Computed values

DFT-r2SCAN predicts that Sr2RhAg2 [C2/m] has a Bader partial charge averaged over Sr sites of 1.31 e, a Bader partial charge averaged over Rh sites of -1.08 e and a Bader partial charge averaged over Ag sites of -0.77 e.

DFT-r2SCAN predicts that V3Au2 [I4/mmm] has a ΔH_f of -0.1 eV/atom.

HSE06+SOC predicts that Bi1 La1 O1 Se2 [P4/nmm] has a smallest principal electron effective mass of 0.092 m_0, a conduction-band density-of-states effective mass of 0.88 m_0, a conduction-band effective DOS at 300 K of 2.1e+19 cm⁻³, a hole mass of 0.25 m_0, a minimum hole effective mass over all directions of 0.17 m_0 and a m_h* (DOS) of 1.5 m_0.

DFT-r2SCAN gives Ag7 F1 Se3 [Cm] a theoretical density of 7.84 g/cm³.

DFT-r2SCAN gives Nb10Ge6B [P-31m] a CIE L* of 77, an a* value of 4, a color parameter b* of 4 and a chroma (C*_ab) of 5.

DFT-r2SCAN predicts that Au8 Ba3 Zn3 [C2/m] has a PDOS(E_F) of barium 5d orbitals per eV per atom of Ba of 0.47, a PDOS(E_F) of gold 5d orbitals per eV per atom of Au of 0.053 and a PDOS(E_F) of zinc 3d orbitals per eV per atom of Zn of 0.004.

r2SCAN shifted to the HSE06 gap predicts that Ba2YNbO6 [Pn-3] has a long-wavelength index of refraction of 2.05, a clamped-ion dielectric permittivity ε(∞) of 4.21, a refractive index n (λ = 589 nm) of 2.10, a V_d of 31, a direct optical absorption onset E_onset at 1 μm⁻¹ of 4.77 eV and a computed excess of the optical onset over the energy gap of 0.26 eV.

DFT-r2SCAN predicts that Ir3Si2 [P-3m1] has an elastic stiffness constant C11 of 445 GPa, an elastic stiffness constant C12 of 198 GPa, an elastic stiffness constant C13 of 211 GPa, an elastic stiffness constant C33 of 296 GPa, an elastic stiffness constant C44 of 150 GPa and an elastic stiffness constant C14 of -38.0 GPa.